Q: What does SG4 give for MnAlB in No. 65?
A: The average volume per atom is 10.8 Å^3/atom.

Task: estimate the r2SCAN+rVV10 result for germanium carbide in No. 44 (with the lattice vectors of SiC).
Answer: mean density of states in a window of roughly ±0.2 eV centred on EF 0.159 states/eV per atom